{"formula": "CoSn4", "sg": "I41/acd", "xc": "MACE-MPA-0 (machine-learned potential)", "E_form [eV per atom]": -0.05}
{"formula": "Br2Mn", "sg": "P63mc", "case": "freestanding sheet, 2 layers", "xc": "HSE", "ionization potential (IP) [eV]": 7.17}
{"formula": "Ge5Se6", "sg": "C2/m", "case": "S substituting for Se (site 1 of 2), 16.7% S", "xc": "GGA-PBEsol", "electronic DOS in a window of about ±0.4 eV centered on the Fermi energy [states/eV per atom]": 0.397}
{"formula": "CrPd8", "sg": "I4/mmm", "case": "(100) surface, 16.4 Å film", "xc": "GGA-PBEsol", "remark": "not the ground state", "electronic DOS in a window of about ±0.2 eV centered on the Fermi energy [states/eV per atom]": 1.697, "spin polarization near EF [%]": 36.51, "largest local magnetic moment (spin contribution) [μ_B]": 2.744}
{"formula": "LuO4V", "sg": "C2/c", "case": "Sn(Lu) center, 1 in 4", "lab value": "undoped LuO4V (I41/amd): band gap = 3.8 eV (single crystal)", "xc": "GGA-PBEsol", "remark": "doubtful: it relaxed to a cell whose proportions differ from the given one's by over 8%", "theoretical largest energy gap near the Fermi level [eV]": 1.852, "theoretical energy separation between the highest filled and lowest empty states [eV]": 0.000}
{"formula": "MnNi5Pt6(001)", "sg": "P2/m", "case": "6.5 Å film", "xc": "r²SCAN", "electronic DOS in a window of about ±0.2 eV centered on the Fermi energy [states/eV per atom]": 0.853, "spin polarization near EF [%]": -60.71, "largest local magnetic moment (spin contribution) [μ_B]": 3.912}
{"formula": "BiCs4O12Ta3", "sg": "Im-3m", "xc": "GGA-PBEsol", "volume [Å3/atom]": 14.3}
{"formula": "InBiS2", "sg": "P21/m", "case": "(010) surface, 11.1 Å film", "xc": "LDA", "ionization potential (IP) [eV]": 5.25}